DFT results

When Fd-3m LaPt2(110) on F-43m ZnSe(110) is calculated with r²SCAN+rVV10 (remark: this method failed a lab check: work of separation), the ideal work of separation is 1.58 J/m^2.

We ran r²SCAN+rVV10 on P6/mmm CoSn(10-10) on Pnma Ru2Si(001), fit 2 and found that its ideal work of separation is 3.22 J/m^2, its minimum distance across the interface d_min is 2.16 Å and its contact potential difference Φ(CoSn) − Φ(Ru2Si) is -0.286 eV.

When Fm-3m Au(110) on Fm-3m ScN(100), fit 2 is calculated with r²SCAN+rVV10, the minimum distance across the interface d_min is 2.28 Å and the interfacial dipole energy is 1.69 eV.

We ran r²SCAN+rVV10 on tetragonal ZrO2(001) covered by monoclinic NdS2(100) and found that its ideal work of separation is 1.07 J/m^2, its minimum distance across the interface d_min is 2.25 Å and its interfacial dipole energy is -0.0668 eV.

We ran r²SCAN+rVV10 with HSE06 band edges on Aea2 Si2CN4(100) on Pm-3m CsPbF3(110) and found that its valence band lineup (Si2CN4 measured from CsPbF3) is -1.01 eV and its conduction band lineup (Si2CN4 measured from CsPbF3) is 2.00 eV.

We ran r²SCAN+rVV10 on orthorhombic Bi2TeO6(010) covered by cubic Nb3Sn(100) (remark: this method failed a lab check: work of separation) and found that its ideal work of separation is 3.68 J/m^2.

We ran r²SCAN+rVV10 on monoclinic LuNbO4(110) covered by cubic TaC(100) and found that its minimum distance across the interface d_min is 2.20 Å and its interfacial dipole energy is 1.26 eV.

We ran r²SCAN+rVV10 on X1-La2SiO5(010) covered by hexagonal Mg(0001), fit 2 and found that its minimum distance across the interface d_min is 2.02 Å and its interfacial dipole energy is 1.58 eV.

When cubic MgTe2(110) covered by rhombohedral RbSmO2(10-11) is calculated with r²SCAN+rVV10, the ideal work of separation is 0.620 J/m^2, the minimum distance across the interface d_min is 1.90 Å and the interfacial dipole energy is -2.46 eV.

We ran DFT-r2SCAN on MnAl3 [I4/mmm] and found that its magnetization M is 0.00 μB/atom.

When TiO2(101) [I41/amd]/rhombohedral GeSb2Te4(0001) is calculated with r²SCAN+rVV10 with HSE06 band edges, the valence band lineup (TiO2 measured from GeSb2Te4) is -3.63 eV and the conduction band lineup (TiO2 measured from GeSb2Te4) is -0.262 eV.

We ran DFT-HSE06 on ordered CdSe0.2S0.8 [R3m] (remark: or more) and found that its HSE06 hole effective mass along the heaviest direction is 50 m_0.

We ran r²SCAN+rVV10 on tetragonal CuGaSe2(101) covered by orthorhombic Ba2ZnSb2(110) and found that its ideal work of separation is 0.725 J/m^2, its minimum distance across the interface d_min is 2.47 Å and its interfacial dipole energy is -1.62 eV.

When the 4H-SiC/a-La0.8Si0.2O1.37N0.15 interface is calculated with dielectric-dependent PBE0 (remark: a learned potential made the glass), the computed band gap of the dielectric is 4.67 eV.

When Fm-3m Ir(111) on P63mc CdSe(10-10) is calculated with r²SCAN+rVV10 with HSE06 band edges (remark: this method failed a lab check: a barrier's change between two metals on one substrate), the φBn is 0.0339 eV and the φBp is 1.42 eV.

When VTe5 [Cmcm] is calculated with r²SCAN+rVV10, the average volume per atom is 31.6 A^3/atom.